Simulation summary

According to DFT (PBEsol), In2GaPAs2 in I-4m2 has an incompressibility of 63 GPa.
According to DFT (PBEsol), tetragonal Ga3AuSc4 in P4/mmm has an incompressibility of 92 GPa.
At the PET-MAD-S 1.6 (machine-learned potential) level, rhombohedral AlGa3In3As7 in R3m shows an incompressibility of 60 GPa.
According to DFT (PBEsol), tetragonal ZrScSi2Sb2 in P4mm has an incompressibility of 100 GPa.